Calculations on a Ge atom (in Cl2Ge; bonded to 2 Cl, and to Ge of the surface) of reacted GeCl4 (split into Cl2Ge (on Ge) and 2 × Cl (on Ge)) on clean (100) surface of germanium with p(2×2) ordering of buckled dimers (at a coverage of 0.78/nm²) with HSE06 ΔSCF on r2SCAN+rVV10 geometries (remark: its lab check passed, but had no case like this; a 3p hole stands in for the 3d one; other products may be lower; less sure, as electrons probably drifted into a level that the hole pulls down) yield a core-level Ge 3d5/2 binding energy (from the vacuum level of the adsorbate-free surface, calibrated to one measured line) of 35.41 eV and a core-level Ge 3d5/2 binding-energy shift (relative to the substrate's own line) of 1.59 eV.

With r2SCAN ΔSCF on r2SCAN+rVV10 geometries, we obtain for a surface Ge atom (bonded to Si and 2 Ge, and to Mo of the adsorbate; 0.5 Å below the adsorbate-free surface's top heavy atom) beside reacted Mo(CO)6 (split into C5MoO5 (on Ge and Si) and CO (on Si)) on bare Si₀.₅Ge₀.₅(100) in the p(2×2) buckled-dimer reconstruction (at a coverage of 0.82/nm²) (remark: its lab check passed, but had no case like this; one random arrangement of the alloy; a 3p hole stands in for the 3d one; other products may be lower) a core-level Ge 3d5/2 binding energy (from the vacuum level of the adsorbate-free surface, calibrated to one measured line) of 33.95 eV, a core-level Ge 3d5/2 binding-energy shift (relative to the substrate's own line) of 0.03 eV, an initial-state part of the Ge 3d5/2 shift (relative to the substrate's own line) of 0.17 eV and a final-state (screening) part of the Ge 3d5/2 shift (relative to the substrate's own line) of -0.14 eV.